Computed values

Formula	Space group	Theory	K0 [GPa]
NaMnAs	P4/nmm	PET-OMat-S (machine-learned potential)	40